PBE0 predicts that F on O's site next to S on O's site in β-Ga2O3 (space group C2/m) has a binding energy (F$_{\mathrm{O}}^{+}$ + S$_{\mathrm{O}}^{2+}$ → (F$_{\mathrm{O}}$–S$_{\mathrm{O}}$)$^{3+}$, > 0 is attractive) of -0.50 eV and a binding energy (F$_{\mathrm{O}}^{+}$ + S$_{\mathrm{O}}^{0}$ → (F$_{\mathrm{O}}$–S$_{\mathrm{O}}$)$^{+}$, > 0 is attractive) of 0.11 eV.
r²SCAN predicts that the (100) surface of GdSnO (space group #129) (outermost layer GdSnO, subsurface GdSnO) has a sphere-integrated magnetic moment of the topmost gadolinium atoms of 6.80 μ_B.
HSE predicts that the (010) surface of AgZnGaSe$_{3}$ (space group #8) (outermost layer AgZnGaSe$_{3}$, subsurface AgZnGaSe$_{3}$, from the bulk band edges) has a VBM depth below vacuum of 5.65 eV.
HSE gives S on P's site next to a vacancy of Ga in zinc-blende GaP (space group F-43m) (remark: v_Ga can rearrange into a lower defect) a binding energy (E$_{F}$ at the VBM, > 0 is attractive) of 0.63 eV, a binding energy (E$_{F}$ at midgap, > 0 is attractive) of 1.73 eV, a binding energy (E$_{F}$ at the CBM, > 0 is attractive) of 1.73 eV and a binding energy (neutral pair from neutral constituents, > 0 is attractive) of 2.87 eV.
r²SCAN with HSE06 band edges predicts that a H$_{\mathrm{i}}$ center in Mg$_{2}$ZnO$_{3}$ (space group #164) has a number of unpaired electrons per defect of charge +1 of 0.00, a number of unpaired electrons per defect of charge 0 of 1 and a number of unpaired electrons per defect of charge -1 of 0.00.
r²SCAN gives the (101) surface of Ca$_{4}$As$_{2}$S (space group #122) (outermost layer half a layer of As, subsurface CaS) an average surface formation energy of 0.91 J/m², a position of filled surface states above the valence band edge of 0.68 eV, an unoccupied surface-state position below the conduction band edge of 1.09 eV and an average isotropic surface stress (positive = tensile) of -0.6 N/m.
r²SCAN with HSE06 band edges predicts that a Mg$_{\mathrm{Al}}$ center in BaAlNbO$_{5}$ (space group #15) (in the growth regime where the defect forms most readily) (remark: further charges may be stable) has an E$_{form}$ (E$_{F}$ at midgap) of 0.62 eV.
r²SCAN predicts that the (110) surface of pseudowollastonite-type SrSiO$_{3}$ (outermost layer half a layer of Sr, subsurface O) has a position of filled surface states above the valence band edge of 0.92 eV, an unoccupied surface-state position below the conduction band edge of 0.67 eV and an isotropic part of the surface stress tensor (positive for tension) of -0.1 N/m.
r²SCAN+rVV10 predicts that the (010) surface of CsCeSiS4 (space group Pnma) (ending in half a plane of S over CsCeSiS2) has a sphere-integrated magnetic moment of the topmost cerium atoms of 1.00 μ_B.
r²SCAN predicts that the (001) surface of SrMg2O3 (space group Immm) (ending in SrO over Mg and, on the other side, ending in Mg over O) has an average surface formation energy of 1.17 J/m², a position of filled surface states above the valence band edge of 0.49 eV, an unoccupied surface-state position below the conduction band edge of 0.92 eV and an average isotropic surface stress (positive = tensile) of 1.9 N/m.
HSE predicts that a Cl$_{\mathrm{O}}$ center in orthorhombic Zr$_{2}$WO$_{4}$(PO$_{4}$)$_{2}$ (Wyckoff position 8d at (0.15, 0.04, 0.93)) has an E(+/-) - E$_{VBM}$ of 4.15 eV and an E$_{CBM}$ - E(+/-) of 1.12 eV.
r²SCAN+rVV10 gives a neutral V$_{\mathrm{As}}$ center in CuPt-ordered InAs$_{0.5}$P$_{0.5}$ (space group #160) (in the arsenic-rich limit) a formation energy of 2.67 eV.
r²SCAN+rVV10 with HSE06 band edges gives a H$_{\mathrm{i}}$ center in ordered ZnTe$_{0.25}$Se$_{0.75}$ (space group #160) (in the growth regime where the defect forms most readily) an E$_{f}$(q = +1, E$_{F}$ = E$_{VBM}$) of 1.62 eV and an E$_{f}$(q = -1, E$_{F}$ = E$_{VBM}$) of 3.11 eV.
HSE predicts that interstitial Se in In3AsSe6 (space group P-1) has an E(2+/0) - E$_{VBM}$ of 0.37 eV and an E$_{CBM}$ - E(2+/0) of 1.04 eV.
r²SCAN predicts that the (101) surface of β-V$_{2}$O(PO$_{4}$) (space group #141) (outermost layer O, subsurface O and 3 V) has a WF of 3.66 eV.
r²SCAN gives the (11$\bar{2}$1) surface of LaAg$_{3}$Al$_{2}$ (space group #191) (outermost layer Ag, subsurface LaAg$_{2}$Al$_{2}$ and, on the other side, outermost layer LaAg$_{2}$Al$_{2}$, subsurface Ag) an average surface formation energy of 1.05 J/m² and an average isotropic surface stress (positive = tensile) of 1.3 N/m.